Calculated properties

crystal & space group & system & functional & remark & result \\
\hline
In$_2$PSb & P1, triclinic & neutral P$_{Sb}$ defect (site 2 of 2), 36-atom supercell, referenced to the pure elements & GGA-PBEsol & - & defect formation enthalpy ΔH$_f$ -0.10 eV \\
NaCuF$_3$ (sodium trifluorocuprate) & Pnma, orthorhombic & (001) face, 10.7 Å thick film & SOGGA & doubtful: it includes the strain energy of another functional's geometry & surface energy per unit area 0.32 J/m² \\
L21 MnFe$_2$Al & - & Pt$_{Al}$ defect, with 12.5% platinum & optB86b-vdW & not the ground state & DOS near E$_F$ (about ±0.4 eV) 1.091 states/eV per atom; near-E$_F$ spin polarization 58.58 %; M$_{tot}$ per cell 18.41 μB; maximum site-projected spin moment 2.197 μB \\
Ca$_2$MgV$_2$O$_8$ & R$\bar{3}$m, rhombohedral & - & HLE17 & - & calculated energy band gap 3.41 eV \\
Pb5Se2Te3 & Immm & (100) surface, 4.4 Å film & r2SCAN+rVV10 & doubtful: the cells may differ in a second way, such as a distortion that only some of them made, so their differences needn't come from the stated change & calculated energy band gap 1.24 eV \\
Y$_5$CN$_4$ & R$\bar{3}$m, rhombohedral & - & HSE & - & calculated energy band gap 0.00 eV \\
(010)-oriented Ga$_4$NP$_2$As surface & Cm, monoclinic & 9.3 Å thick film & r2SCAN+D4 & - & EA 4.17 eV \\
InGa$_4$As$_5$ & Cm, monoclinic & Si$_{As}$ defect (site 4 of 5), substitution level 1/15 & r²SCAN & - & unit-cell edge length a 13.48 Å; b lattice parameter 4.050 Å; c 9.964 Å; average distance from the dopant site to its 4 nearest neighbors 2.428 Å; relative change in mean atomic volume -0.278 % \\
Ba$_2$UMnS$_5$O & I4mm, tetragonal & - & SOGGA & - & maximum site-projected spin moment 3.936 μB \\
Hf$_4$Zr$_4$CN & C2/m, monoclinic & - & PET-OMAD-S (machine-learned potential) & - & formation energy -0.62 eV per atom \\
Rb$_2$LiAs & Cmcm, orthorhombic & Mn$_{Li}$ defect, substitution level 1/8 & DSH & - & calculated max. energy gap near E$_F$ 0.630 eV; calculated electronic gap between occupied and empty levels 0.526 eV; M$_{tot}$ per cell 4 μB; maximum site-projected spin moment 4.610 μB \\
(010)-oriented YScInN$_3$ surface & Pmmn, orthorhombic & 4.7 Å thick film & GGA-PBEsol & - & surface energy per unit area 0.96 J/m² \\